Q: What does r²SCAN+rVV10 give for the interface between In(101) and ζ-Fe2N-type V2C(111)?
A: The work of separation is 2.38 J/m2, the interfacial work of adhesion (bounded above by 2γ of the metal) is 1.03 J/m2, the angle of contact is 0 degrees and the film–substrate separation is 1.69 Å.

Task: estimate the r²SCAN+rVV10 result for Pm-3m YAg(110) on P-3m1 Ge2Sb2Te5(0001) (remark: this method failed a lab check: work of separation).
Answer: work of separation 1.32 J/m2

Task: estimate the r²SCAN+rVV10 result for tetragonal ZnSiAs2(110) on tetragonal ZnGeAs2(110).
Answer: work of separation 1.76 J/m2, shortest interatomic distance across the interface 2.37 Å and dipole at the interface 0.01 eV

Q: What does r²SCAN+rVV10 give for rock-salt ThSe(100) on wurtzite-derived Mg2PN3(100) (remark: this method failed a lab check: work of separation)?
A: The work of separation is 0.74 J/m2.